Calculated properties

SnGd2I2 (space group P-3m1, no. 164) by r²SCAN+rVV10 shifted to the HSE06 gap → refractive index at 589 nm (across c) 1.54, refractive index at 589 nm (along c) 3.06
RbLiGaF6 (space group Imma) by r²SCAN → magnetisation 0.093 T, spin polarisation at Fermi level -100 %